First-principles data

a regular As-As bond with added 2 F near the interface of Al2O3 on As-terminated In0.5Ga0.5As(001) (1.2 Å into the In0.5Ga0.5As from interface 2, the lower As-terminated (001) face of In0.5Ga0.5As against Al2O3) was studied in DFT-HSE06 (remark: one site in one model; the passivant doesn't stay bonded at the defect; includes a wider rearrangement of the stack; this method missed its lab check), where its Et − Ev (0/-1), In₀.₅Ga₀.₅As equals 0.07 eV and its Et − Ev (-1/-2), In₀.₅Ga₀.₅As equals 0.37 eV.